Computed values

1. hexagonal rubidium iodide (space group P63/mmc), at 1 GPa: PBE shear modulus (Hill average) 4.99 GPa, Young's modulus (Hill average) 13.38 GPa, elastic constant C11 17.02 GPa, elastic constant C12 12.15 GPa, elastic constant C13 11.21 GPa; vs measured: RbI (Fm-3m) at ambient pressure: shear modulus = 4.9 GPa (polycrystal, 298 K); RbI (NaCl structure, Fm-3m) at ambient pressure: Young's modulus = 13.04 GPa (polycrystal, 298 K, Voigt-Reuss-Hill average of single-crystal constants, from single-crystal elastic constants)